First-principles data

compound; case; expt.; functional; calculated band gap [eV]
rock-salt InP; (1 1 0) surface plane, d_slab = 3.9 Å; bulk InP (phase not stated): band gap = 1.34 eV (ion-implanted); DFT (PBEsol); 0.00